DFT results

Q: What does MACE-MPA-0 (machine-learned potential) give for trigonal TiPt2Al3 in No. 164?
A: The heat of formation is -0.58 eV atom⁻¹.

Q: What does rSCAN give for scheelite-type cerium(IV) germanate (remark: doubtful: it includes the strain energy of another functional's geometry)?
A: The heat of formation is -2.78 eV atom⁻¹.

Task: estimate the r2SCAN result for cubic molybdenum monocarbide in No. 225.
Answer: heat of formation 0.10 eV atom⁻¹
Measurements on MoC (simple hexagonal, P-6m2) find a formation enthalpy of -8.4 kJ/mol (298 K).

Q: What does r2SCAN give for rutile tantalum(IV) oxide (remark: doubtful: it includes the strain energy of another functional's geometry)?
A: The heat of formation is -2.83 eV atom⁻¹.

Task: estimate the LDA result for CaPd2P2 in I4/mmm (remark: doubtful: it includes the strain energy of another functional's geometry).
Answer: heat of formation -0.92 eV atom⁻¹

Q: What does PBE give for cubic NaKGeF6 in No. 216?
A: The heat of formation is -2.70 eV atom⁻¹.

Q: What does PBE+U give for tetragonal CaMn4O9 in No. 85?
A: The heat of formation is -1.75 eV atom⁻¹.

Task: estimate the PBEsol result for tetragonal TiMo3Co8 in No. 115.
Answer: heat of formation -0.08 eV atom⁻¹

Task: estimate the MACE-MPA-0 (machine-learned potential) result for monoclinic In3Cu5O4 in No. 12.
Answer: heat of formation -0.51 eV atom⁻¹

Task: estimate the LDA result for trigonal Fe2Ni in No. 164 (remark: doubtful: it includes the strain energy of another functional's geometry).
Answer: heat of formation 0.13 eV atom⁻¹

Task: estimate the vdW-DF result for tetragonal BaPdNiAs2 in No. 119.
Answer: heat of formation -0.67 eV atom⁻¹

Q: What does r2SCAN give for a two-dimensional (2D) nanosheet of ZrSeTe?
A: The heat of formation is -1.30 eV atom⁻¹.

Q: What does PET-OMAD-S (machine-learned potential) give for trigonal Ge2SbInTe5 in No. 156 (remark: doubtful: it includes the strain energy of another functional's geometry)?
A: The heat of formation is -0.15 eV atom⁻¹.

Task: estimate the PBE result for cubic NaMnF3 (sodium trifluoromanganate) in No. 221 (remark: doubtful: it includes the strain energy of another functional's geometry).
Answer: heat of formation -2.70 eV atom⁻¹

Task: estimate the revPBE result for rhombohedral GeCr2SiTe6 in No. 146 (remark: doubtful: it includes the strain energy of another functional's geometry).
Answer: heat of formation -0.19 eV atom⁻¹

Task: estimate the PET-MAD-S 1.6 (machine-learned potential) result for orthorhombic Zn2Hg3SeTe4 in No. 44.
Answer: heat of formation -0.37 eV atom⁻¹